Simulation summary

At the DFT (PBEsol) level, Mg substituting for Cu in Ba3Cu2Fe2O5Se2 [Fmmm] (1 in 4) (remark: not the ground state; doubtful: it relaxed to a cell whose proportions differ from the given one's by over 8%) shows a density of states within about 0.4 eV of the Fermi energy of 0.301 states/eV per atom, a spin polarization near the Fermi level of -45.77 %, a net μ_spin per cell of 16.05 μB and a highest spin magnetic moment among all atomic sites of 3.167 μB.

At the r²SCAN+SOC level, Zr3MoAl2N2 [P3m1] shows a density of states within about 0.4 eV of the Fermi energy of 0.416 states/eV per atom.

At the DFT (r2SCAN) level, Mo4Zr4SiGe3 [Pm] shows a density of states within about 0.4 eV of the Fermi energy of 0.439 states/eV per atom and an E_mix (ref. ZrMoSi and ZrMoGe, both Pnma) of -0.931 meV atom⁻¹.

At the optPBE-vdW level, a C dopant on an O site (site 3 of 4) in barium niobium oxide BaNb7O9 [P4/mmm] (x_C = 11.1%) shows a density of states within about 0.4 eV of the Fermi energy of 0.324 states/eV per atom.

According to DFT (PBEsol), a neutral Zn-on-Pd antisite (site 1 of 7) in palladium zinc arsenide Pd14ZnAs [Amm2] (32 atoms/cell) has a density of states within about 0.4 eV of the Fermi energy of 1.080 states/eV per atom.

At the AM05 level, a neutral As-site vacancy (next to 2 Ca, 1 Hf and 3 Y) in calcium yttrium hafnium arsenide CaY2HfAs4 [P2/m] (32 atoms/cell) shows a density of states within about 0.4 eV of the Fermi energy of 0.246 states/eV per atom.

According to DFT (r2SCAN), PtCo2Ir2Al5 intermetallic [Cm] (remark: doubtful: the cells may differ in a second way, such as a distortion that only some of them made, so their differences needn't come from the stated change) has a density of states within about 0.4 eV of the Fermi energy of 0.318 states/eV per atom.

According to rVV10, L21 Co2MnGe has a density of states within about 0.4 eV of the Fermi energy of 0.387 states/eV per atom, a spin polarization near the Fermi level of 66.99 % and a highest spin magnetic moment among all atomic sites of 2.948 μB. As measured, Co2MnGe (Fm-3m) has an ordered moment of 3.61 μB (for Mn, spin moment, neutron scattering).

According to DFT (LDA), a C dopant on a N site in magnesium vanadium nitride Mg4VN4 [P-43m] (x_C = 25%) has a density of states within about 0.4 eV of the Fermi energy of 0.014 states/eV per atom, a net μ_spin per cell of 0.000 μB and a highest spin magnetic moment among all atomic sites of 0.000 μB.

At the DFT (PBEsol) level, a neutral Fe-on-Nb antisite in ZrNb2Fe9 intermetallic [R-3m] (36 atoms/cell) shows a density of states within about 0.4 eV of the Fermi energy of 1.206 states/eV per atom, a spin polarization near the Fermi level of -11.31 %, a net μ_spin per cell of 36.16 μB and a highest spin magnetic moment among all atomic sites of 2.700 μB.

At the r²SCAN+rVV10 level, W3GeSi5 [Fmm2] shows a density of states within about 0.4 eV of the Fermi energy of 0.113 states/eV per atom.

At the DFT (r2SCAN) level, Bi substituting for Nb (site 1 of 2) in HfTaNb4N6 [P-6m2] (25% Bi) shows a density of states within about 0.4 eV of the Fermi energy of 0.255 states/eV per atom.

According to MS-PBEl, Hf2BTe [R-3m] has a density of states within about 0.4 eV of the Fermi energy of 0.397 states/eV per atom.

According to DFT (r2SCAN), RhZn2Ga intermetallic [P4/mmm] has a density of states within about 0.4 eV of the Fermi energy of 0.374 states/eV per atom.

According to WC, a La dopant on a Sr site in SrCa2Ga2 intermetallic [P4/mbm] (site fraction 1/6) has a density of states within about 0.4 eV of the Fermi energy of 0.810 states/eV per atom.

At the DFT (LDA) level, a La dopant on a Ta site in Ta3Sn intermetallic [Pm-3n] (site fraction 1/24) shows a density of states within about 0.4 eV of the Fermi energy of 0.970 states/eV per atom.